Simulation summary

PbS [Amm2] (+0.5% biaxial strain in the (001) plane) was studied in HSE06, where its cell length a equals 4.138 Å, its b equals 11.23 Å, its c-axis length equals 8.558 Å, its calculated density equals 5.995 g/cm³, its mean nearest-neighbour (NN) spacing equals 2.737 Å and its minimum distance from Pb to its nearest neighbors equals 2.731 Å. Experimentally, unstrained PbS (phase not stated) has a density of 7500 kg/m³ (cubic).

Zr6IrSb2 [P-62m] (-2.4% biaxial strain in the (0001) plane) was studied in MACE-MPA-0 (machine-learned potential), where its cell volume per atom equals 21.3 Å^3/atom.